{"formula": "process HF + Nb(O)(OH)₂(NHNb(O)(OH)₂) → Nb(O)(OH)₂(NH₂) + Nb(O)F(OH)₂ in the aqueous phase", "case": "pure water as a continuum only, non-dissociated solutes at 1 mol/L", "xc": "LC-ωPBE-D3(BJ)/SMD//B3LYP-D4", "remark": "checked against only a few measurements; the continuum hydrates HF too weakly", "Gibbs energy of reaction at 25 °C [kJ/mol]": -103.8}
{"formula": "Sn(OH)₂(CH₃)(OSn(OH)₂(CH₃)) + H₂O → 2 Sn(OH)₃(CH₃) in water", "case": "pure water as a continuum only, non-dissociated solutes at 1 mol/L", "xc": "r2SCAN-D4/SMD//B3LYP-D4", "remark": "checked against only a few measurements", "Gibbs energy of reaction at 25 °C [kJ/mol]": -9.1}
{"formula": "the aqueous reaction HF + Si(OH)2(NHSiH3)(CH2SiH3) → SiH3(NH2) + SiF(OH)2(CH2SiH3)", "case": "undissociated molecules at 1 mol/L in pure water, no explicit solvent", "xc": "ωB97M-V/C-PCM//B3LYP-D4", "remark": "checked against only a few measurements", "Gibbs energy of reaction at 25 °C [kJ/mol]": -78.3}
{"formula": "aqueous-phase reaction between HCl and Si(OH)(NHSiH₃)₃ forming SiH₃(NH₂) and SiCl(OH)(NHSiH₃)₂", "case": "pure water as a continuum only, non-dissociated solutes at 1 mol/L", "xc": "ωB97M-V/C-PCM//B3LYP-D4", "remark": "checked against only a few measurements", "Gibbs energy of reaction at 25 °C [kJ/mol]": -29.5}